DFT results

Within HSE, free-standing 2H-WS2 monolayer with an adsorbed Ni atom (remark: a hybrid suits the metal reservoir poorly; not checked against measurements) is found to have a formation energy when neutral (from fcc Ni) of 1.71 eV.

Within rev-vdW-DF2, the band of the symmetric N-C stretch of CH3 bonded to N (mixed with the rock of CH3 bonded to N; 3 modes per cell) at the reacting site after the step O-H* + Hf(NMe2)4 → O-Hf(NMe2)3* + HNMe2 on Ge(100)-(2×1), with one OH and one H on each dimer, and every OH on the same side of the row (1.3 nm² cell) (remark: not checked against measurements; the product may have lower forms) is found to have an infrared intensity (per cell, field normal to the surface) of 7.6 km/mol.

The v(Si) defect in α-quartz silica (charge -1, spin 1/2, about C1 symmetry, nucleus: Si with 4 O at 1.61 to 1.64 Å, 1.64 Å from the atom with the most spin) was studied in HSE (remark: this charge is never the stable one; the isotropic part lacks core polarization), where its isotropic ²⁹Si hyperfine coupling a equals 40.0 MHz and its axial ²⁹Si hyperfine coupling b (A∥ = a + 2b) equals -1.17 MHz.

Within GGA-PBEsol, wurtzite-type AlN with yttrium substituted on 33.3% of the cation sites ((0001) film, biaxial strain ε = -3%, one Al32Y16N48 quasirandom cell, no domain walls) (remark: not checked against measurements) is found to have an elastic constant C11 of 246 GPa, an elastic constant C12 of 134 GPa, an elastic constant C13 of 130 GPa, an elastic constant C33 of 262 GPa and an elastic constant C44 of 47 GPa.

gaseous HfCl(NMe2)⁺ (doublet, cation of: chloro(dimethylamido)hafnium) was studied in ωB97X-D3(BJ), where its Hf-Cl distance equals 2.263 Å, its Hf-N distance equals 1.930 Å and its Cl-Hf-N angle equals 110 degrees.

the gas-phase dissociative ionization e⁻ + MeNH2 → NHMe⁺ (rearranged) + H + 2 e⁻ (parent molecule: methylamine) was studied in ωB97M-V//ωB97X-D3(BJ), where its thermochemical threshold energy at 0 K equals 10.13 eV.

Within r²SCAN on r²SCAN+rVV10 geometries, an N atom (in C6H18HfN3; bonded to 2 C and Hf) of the adsorbed product of the step Hf(NMe2)4 → Hf(NMe2)3* + NMe2* on clean Ir(111) surface (surface concentration Γ = 0.98 nm⁻²) (remark: the product may have lower forms; the hole is probably overscreened in this small cell) is found to have a Bader charge of N (with the core hole, counting its charge) of -1.19 e and an adsorbate's gain of Bader electrons with the core hole (which overstates the charge transfer) of 0.69.

Within HSE, an O vacancy near the interface of amorphous HfO2 on amorphous InGaZnO4 (6.3 Å into the amorphous InGaZnO4 from interface 1) (remark: one site in one model; one charge is only metastable; the glass itself may hold the carrier; a nearby site is lower; a lower state of another sort isn't counted; a lower structure may be missing; this method missed its lab check) is found to have a transition level above valence band of amorphous InGaZnO4 (+2/+1) of 3.21 eV.

Within optB88-vdW//r²SCAN+rVV10, the reaction N-H* + Ru(C6H6)(chd) → N-Ru(chd)(C6H6·H)* (Ru(C6H6)(chd) = (benzene)(1,3-cyclohexadiene)ruthenium) on AlN(0001) fully covered by NH2 and NH3 in a 3:1 ratio, one per top Al site (in-plane cell area 1.00 nm²) (remark: not checked against measurements; the polar slab has an unscreened field) is found to have a reaction energy (from the separated reactants to the adsorbed products) of 1.69 eV.

the gas-phase reaction AsH2(iPr) → AsH + C3H8 was studied in ωB97M-V//PBE0-D3(BJ) (remark: not checked against measurements), where its reaction enthalpy at 298 K equals 122.0 kJ/mol, its Gibbs energy of reaction at 298 K and 1 bar equals 80 kJ/mol, its Gibbs energy of reaction at 500 K and 1 bar equals 52 kJ/mol and its Gibbs energy of reaction at 700 K and 1 bar equals 25 kJ/mol.

the aqueous cleavage of the Si-N bond of Si(CH3)2(NH2)-NHSiH3 (a cluster model of SiCN) by water (helped by H3PO4) (3 further explicit waters, etchant at 1 mol/L, associative path) was studied in LC-ωPBE-D3(BJ)/SMD//B3LYP-D4 (remark: this method missed its lab check; ωB97M-V's Si-N barriers are far below those from measured etch rates), where its Gibbs energy barrier at 25 °C (largest rise from the reactants or any minimum reached first) equals 40.4 kJ/mol and its log10 of the Eyring rate per bond in s⁻¹ (25 °C, 1 mol/L of etchant) equals 5.7.

Intact adsorbed SiH2Cl2 on pristine NiAl(110) (surface concentration Γ = 1.08 nm⁻²) was studied in r²SCAN on r²SCAN+rVV10 geometries (remark: partly dissociated, with a bond stretched by over 18%), where its work function with the adsorbate equals 4.96 eV.

an O vacancy with 2 Al in place of Zr and Hf beside it near the interface of orthorhombic Hf0.5Zr0.5O2(100) on amorphous SiO2 (0.7 Å deep in the o-phase Hf0.5Zr0.5O2, relative to interface 1) was studied in TASK (remark: one site in one model; a metastable level in HSE06; includes a wider rearrangement of the stack; the same calculation in HSE06 missed its lab check), where its transition level above valence band of orthorhombic Hf0.5Zr0.5O2 (-1/-2) equals 4.63 eV.

A free-standing (111) nanofilm (thickness 0.62 nm) of cubic nickel disilicide (NiSi2) [Fm-3m, cubic] (6-atomic-layer slab, Si-terminated on both sides, unrelaxed spacing of 0.78 Å to the subsurface Ni layer, ordered F adlayer of 8 atoms/nm² on the top surface) was studied in PBEsol on rescaled r²SCAN geometries (remark: not checked against measurements), where its adsorption energy per F atom (against ½ F2, negative if bound, without zero-point energy) equals -3.98 eV.

S trapped at a vacancy of N in TiN [Fm-3m] was studied in r²SCAN (remark: not checked against measurements; the small cell strains the interstitial, raising its energy), where its log10 of the vacancies per host atom needed to trap half of the S (100 °C) equals -94.2, its log10 of the vacancies per host atom needed to trap half of the S (400 °C) equals -51.9 and its log10 of the vacancies per host atom needed to trap half of the S (800 °C) equals -32.2.

D022-TiGa3 was studied in GGA-PBEsol (remark: not checked against measurements), where its product ρλ of resistivity and mean free path (constant mean free path, along a) equals 13.8 ×10⁻¹⁶ Ω m², its product ρλ of resistivity and mean free path (constant mean free path, along c) equals 15.2 ×10⁻¹⁶ Ω m² and its product ρλ of resistivity and mean free path (constant mean free path, averaged over directions) equals 14.3 ×10⁻¹⁶ Ω m².

orthorhombic B2 La1 Os2 [Fddd, orthorhombic] (r2SCAN-relaxed structure, a < b < c) was studied in GGA-PBEsol, where its ballistic conductance per area (across the (111) plane) equals 0.291 ×10¹⁵ S/m².

Within r²SCAN, an In atom (neighbours O at 2.03, 2.09, 2.10, 2.16 and 2.37 Å; nearest metal In at 3.09 Å; 2.66 Å from the defect) at interstitial H (charge +1; as a hydroxyl; nearest metals In at 2.6 Å, In at 2.6 Å, In at 2.7 Å, In at 2.8 Å and Zn at 3.5 Å) in amorphous oxide with a metal composition of In:Ga:Zn = 5:1:6 (remark: not checked against measurements; a learned potential made the glass; includes a lasting rearrangement of the glass; without the cell's charged background, about 0.2 eV higher per unit of positive charge; with the core hole its sign may differ) is found to have an initial-state In 1s binding-energy shift (relative to its element's mean in the defect-free film) of 0.27 eV and an initial-state In 1s binding-energy shift (relative to the same atom without the defect) of 0.36 eV.

Within r²SCAN+rVV10, wurtzite AlN with Sc on 16.7% of the cation sites, with the dopants confined to every second basal plane (stress-free, Al40Sc8N48 cell, single domain) is found to have a piezoelectric constant d33 of 9.0 pm/V, a piezoelectric constant d31 of -3.5 pm/V, a piezoelectric constant d15 of -2.8 pm/V and a piezoelectric constant d33,f of a clamped film (along c) of 6.07 pm/V.

The band of the rock of CH3 bonded to Ru and Si (mixed with the rock of CH3 bonded to Si; the highest in wavenumber of 3 such; one mode per cell) at the reacting site before the step Cl* + SiMe3* → SiMe3Cl (earlier: SiMe3Cl dissociates at its bond to Cl) on clean Ru(0001) surface (1.0 nm² per periodic cell) was studied in r²SCAN+rVV10 (remark: such values missed their lab check in r2SCAN+rVV10), where its harmonic wavenumber equals 827 cm-1 and its harmonic wavenumber with D in place of H equals 676 cm-1.

the reaction CH3CH(CH3)NC(CH3)NC(CH2)CH3* → CH3CH(CH2)NC(CH3)NC(CH2)CH3* + H* on Cu(111) was studied in RPBE//rev-vdW-DF2, where its activation barrier from the adsorbed reactant equals 1.62 eV.

An O atom (neighbours Zn at 1.92 Å (which has 4 O), Zn at 2.08 Å (4 O), In at 2.17 Å (6 O), In at 2.24 Å (5 O); 1.94 Å from the defect) at an O vacancy (charge +2; the missing O was bonded to 2 In and 1 Zn; nearest metals Zn at 2.0 Å, In at 2.3 Å, In at 2.6 Å, Ga at 3.2 Å and Zn at 3.3 Å) in amorphous In-Ga-Zn oxide (In:Ga:Zn = 3:1:2) was studied in LAK on r²SCAN geometries (remark: such values missed their lab check; a learned potential made the glass), where its quadrupole coupling C_Q of ¹⁷O equals 2.43 MHz and its field-gradient asymmetry η equals 0.16.

Interstitial Cr in rhombohedral Bi2Te3 [R-3m] was studied in DD-RSH-CAM (remark: a lower state may be missing; spin-orbit coupling matters here, and is left out; less sure for a partly filled d or f shell; this method missed its lab check), where its transition level above valence band (+2/+1) equals 0.52 eV and its transition level below conduction band (+2/+1) equals 0.18 eV.

gaseous Ni(allyl) (name: (allyl)nickel) was studied in r²SCAN-D4//ωB97X-D3(BJ) (remark: not checked against measurements), where its vertical ionization energy equals 6.82 eV, its adiabatic ionization energy equals 6.62 eV, its vertical electron affinity equals 0.80 eV, its adiabatic electron affinity equals 0.79 eV and its anion vertical detachment energy equals 0.89 eV.

The reaction BuPO3H2* → BuPO3H2 at a full inhibitor layer of butylphosphonic acid (bound by BuPO3H2 + OH* → PC4H10O3* + H2O; 3.4 per nm²) on amorphous TiO2 surface bearing 4.1 OH groups per nm² (in-plane cell area 1.46 nm²) was studied in transition-state theory on ωB97M-V//r²SCAN+rVV10 (remark: r2SCAN+rVV10 missed its lab check on layers' densities and losses; from a constrained structure, not a true saddle; one patch of a glass that a learned potential made; the loss may only thin the layer; with estimated vibrations), where its log10 of the net rate per site in s⁻¹, ignoring competing reactions (150 °C) equals -12.1, its log10 of the net rate per site in s⁻¹, ignoring competing reactions (250 °C) equals -5.8, its log10 of the net rate per site in s⁻¹, ignoring competing reactions (350 °C) equals -1.5 and its log10 of the net rate per site in s⁻¹, ignoring competing reactions (450 °C) equals 1.6.

the reaction SiFI* → SiI* + F* on Si-terminated tetragonal MoSi2(112) was studied in harmonic transition-state theory on optB88-vdW//rev-vdW-DF2 (remark: the same calculation in rev-vdW-DF2 missed its lab check on barriers; the surface itself rearranges; no saddle was found on the path), where its log10 of the forward rate constant in s⁻¹ (200 °C) equals 5.1, its log10 of the forward rate constant in s⁻¹ (300 °C) equals 6.6, its log10 of the forward rate constant in s⁻¹ (400 °C) equals 7.7 and its log10 of the backward rate constant in s⁻¹ (300 °C, per site at unit coverages) equals 4.4.

The v(C)–v(C) center in 4H-silicon carbide (4H polytype, charge -1, spin 1/2, on the quasi-cubic site of C and the quasi-cubic site of C, about C1 symmetry, nucleus: C with 4 Si at 1.87 to 1.89 Å, 4.83 Å from the atom with the most spin) was studied in PBEsol on HSE06 geometries, where its isotropic ¹³C hyperfine coupling a equals 22.3 MHz, its axial ¹³C hyperfine coupling b (A∥ = a + 2b) equals 3.48 MHz and its net spin on the atom (in its Voronoi cell) equals 0.040 electrons.

Within RPBE, N diffusion along the Σ5 (310)[001] symmetric tilt grain boundary in bcc Mo (remark: the same calculation in r2SCAN missed its lab check) is found to have a migration barrier of the interstitial N (along [001]) of 1.03 eV and a migration barrier of the interstitial N (along [1-30]) of 1.12 eV.

Within r²SCAN+rVV10, one Ne atom in porous organosilicate glass (SiCOH) with two methyl groups to three Si (modelled as Si27C18O45H54) (at one cell's bottleneck, centred 2.89 Å from the nearest atom of the undisturbed glass, closest contact Ne to O 2.94 Å) (remark: not checked against measurements; the glass is a bond-switching model; a lower path may be missing) is found to have a barrier to permeation (highest point of the easiest path through the glass, relative to the free gas) of -0.08 eV, a barrier to diffusion (highest point of the easiest path through the glass, relative to the lowest site) of 0.03 eV and a zero-point correction to the barrier to permeation of 0.01 eV.

Within r²SCAN+rVV10, a free-standing (010) slab of polar orthorhombic (Pca21) ZrO2 with 6 cation layers (c as the polar axis, 2 surface oxygen exchanged one-for-one for NH on each side per 27 Å² cell) (remark: not checked against measurements; sensitive to the arrangement of H; the k-mesh can miss a band edge) is found to have an ionisation energy (mean of both faces) of 5.61 eV, an electron affinity (mean of both faces) of 1.94 eV and a calculated band gap (counting any surface states) of 3.67 eV.

An O atom (of a hydroxyl; neighbours In at 2.14 Å (which has 5 O), In at 2.25 Å (6 O); H at 0.989 Å; 0.99 Å from the defect) at interstitial H (charge +1; as a hydroxyl; nearest metals In at 2.7 Å, In at 2.7 Å, In at 2.8 Å, In at 3.1 Å and In at 3.3 Å) in non-crystalline In2O3 was studied in LAK ΔSCF on r²SCAN geometries (remark: a learned potential made the glass; includes a lasting rearrangement of the glass; without the cell's charged background, about 0.2 eV higher per unit of positive charge), where its core-level O 1s binding-energy shift (relative to its element's mean in the defect-free film) equals 1.38 eV.

the gas-phase dissociative ionization e⁻ + i-C3F7I → CF3CICF3 + F⁺ + 2 e⁻ (parent molecule: heptafluoro-2-iodopropane) was studied in r²SCAN-D4//ωB97X-D3(BJ), where its thermochemical threshold energy at 0 K equals 21.80 eV.